Hg5S3Se2 (space group R-3m) by PBEsol => E_form -0.07 eV per atom
corundum-type Ga2O3 by LDA (remark: doubtful: it includes the strain energy of another functional's geometry) => E_form -2.20 eV per atom; vs lab value: Ga2O3 (β, C2/m): formation enthalpy -260.3 kcal/mol (298 K)
SbVTe4 (space group P-6m2) by LDA (remark: doubtful: it includes the strain energy of another functional's geometry) => E_form -0.06 eV per atom
ScAl6C2Te2 (space group Pm) by PBEsol => E_form -0.01 eV per atom
WN (space group C2/m) by PBEsol => E_form -0.27 eV per atom; vs lab value: WN (phase not stated): formation enthalpy -24 kJ/mol, or -0.124 eV/atom
Mg2ZnN2 (space group I4/mmm) by LDA (remark: doubtful: it includes the strain energy of another functional's geometry) => E_form -0.72 eV per atom
MgZn2Se3 (space group P3m1) by PBEsol => E_form -0.83 eV per atom
MgZnO2 (space group Cm) by MACE-MPA-0 (machine-learned potential) => E_form -2.17 eV per atom
TiMoN (space group Cmmm) by PBEsol (remark: doubtful: it includes the strain energy of another functional's geometry) => E_form -0.97 eV per atom
Zr2Ta3NbN6 (space group P-6m2) by SevenNet-l3i5 (machine-learned potential) => E_form -1.31 eV per atom
Hg2Zn2V2O9 (space group P-3c1) by PBE+U => E_form -1.59 eV per atom
Cd2ZnS2Se (space group P3m1) by LDA (remark: doubtful: it includes the strain energy of another functional's geometry) => E_form -0.60 eV per atom